We ran r²SCAN on Ca4GaSi3 in Pmm2 and found that its per-atom electron population of the occupied Ga(4s) states is 1.4, its centroid of the occupied Ga 4s PDOS (EF = 0) is -6.18 eV, its per-atom electron population of the occupied Ga(4p) states is 3.0, its centroid of the occupied Ga 4p PDOS (EF = 0) is -1.97 eV, its per-atom electron population of the occupied Si(3p) states is 3.7 and its centroid of the occupied Si 3p PDOS (EF = 0) is -2.51 eV. We ran r²SCAN on RbK3Cd2Pb2 in Pm and found that its r2SCAN Eg w/o SOC is 0.17 eV. When ZrZn2Ge in I4/mmm is calculated with r²SCAN, the plasma frequency ωp is 4.20 eV, the r.m.s. Fermi speed is 5.86 ×10⁵ m/s, the product of resistivity and mean free path is 16.7 ×10⁻¹⁶ Ω m², the lowest Drude plasma frequency is 3.50 eV, the maximum plasma frequency is 4.51 eV and the ρ × λ (best axis) is 14.3 ×10⁻¹⁶ Ω m². We ran r²SCAN+U on Li2MnV(PO4)2F2 in P-1 and found that its minimum P–O interatomic distance is 1.53 Å, its minimum Li–F interatomic distance is 1.87 Å, its minimum Mn–O interatomic distance is 1.92 Å and its minimum V–F interatomic distance is 1.92 Å. We ran r²SCAN on Hf2MnSi2 in P4/mbm and found that its average partial charge on hafnium by Bader partitioning is 1.40 e, its average partial charge on manganese by Bader partitioning is 0.08 e and its average partial charge on silicon by Bader partitioning is -1.44 e. We ran r²SCAN shifted to the HSE06 gap + spin-orbit coupling on Fr2CaI2Cl2 in I4/mmm and found that its index of refraction at 589 nm for light polarized perpendicular to the c-axis is 1.78 and its refractive index at 589 nm for light polarized along c is 1.82. When Cs2Ca2NpO6 in C2/m is calculated with r²SCAN shifted to the HSE06 gap, the refractive index along c* at a wavelength of 589 nm is 1.79, the RI at 589 nm (along a) is 1.85 and the b-axis refractive index at 589 nm is 1.86. When KNa2AlO3 in Pnma is calculated with r²SCAN, the E_hull is 0.0 meV per atom, the atomisation energy per atom is 4.40 eV/atom and the density is 2.75 g/cm^3. When HfTaFeCo in F-43m is calculated with r²SCAN, the stiffness matrix element C11 is 306 GPa, the stiffness matrix element C12 is 119 GPa and the stiffness matrix element C44 is 69.5 GPa. We ran r²SCAN on Gd2IrO6 in P2_12_12_1 and found that its total magnetic moment per atom is 0.00 μB/atom. When Ag2Cr2SiS6 in C2/m is calculated with r²SCAN, the linear pressure coefficient of Eg is -124 meV/GPa, the calculated V(dE_g/dV) is 3.63 eV, the calculated change in the smallest direct energy gap per unit volumetric strain is 4.02 eV, the slope of ln(magnetic moment) vs. ln(volume) is 0.10 and the bulk modulus of elasticity is 29.3 GPa. When Tl2(HF2)2F in P-1 is calculated with r²SCAN, the average Bader volume per Tl atom is 25.4 Å³, the average Bader volume per H atom is 0.9 Å³ and the average Bader volume per F atom is 16.5 Å³.